transition-state theory on rev-vdW-DF2//r²SCAN+rVV10 gives the reaction [C4H7O]* + Hf(OtBu)4 → OtBu* + [C4H7O]Hf(OtBu)3* (Hf(OtBu)4 = tetrakis(tert-butoxo)hafnium) at a full inhibitor layer of butanal (bound by butanal → C4H7O* + ½ H2; 4.0 per nm²) on bare W(110) surface (at a gas pressure of 10 Pa, in a 1.48 nm² simulation cell) (remark: not checked against measurements; from a constrained structure, not a true saddle; with estimated vibrations) a common logarithm of the forward reaction rate coefficient (per second, from the adsorbed state) at 250 °C of -36.5.